First-principles data

rutile SnO2 (No. 136), Bi_Sn defect, charge 0, spin 1/2, about D2h symmetry, nucleus: Sn with 6 O at 2.04 to 2.07 Å, 3.76 Å from the atom with the most spin, mean of 4 alike by HSE06 hybrid DFT (remark: the isotropic part lacks core polarization) -> A(¹¹⁹Sn) principal value (smallest in magnitude) -114 MHz, intermediate-magnitude principal component of the tin-119 hyperfine interaction -116 MHz, largest-magnitude principal value of the ¹¹⁹Sn hyperfine tensor -123 MHz
cubic diamond (C), Mg_C–Sn_C, charge +2, spin 1, about C3v symmetry, nucleus: Sn with 6 C at 2.01 to 2.29 Å and 1 Mg at 2.25 Å, part of the defect, 2.01 Å from the atom with the most spin by HSE06 hybrid DFT (remark: probably depends on the cell's size; the isotropic part lacks core polarization) -> A(¹¹⁹Sn) principal value (smallest in magnitude) 870 MHz, intermediate-magnitude principal component of the tin-119 hyperfine interaction 870 MHz, largest-magnitude principal value of the ¹¹⁹Sn hyperfine tensor 926 MHz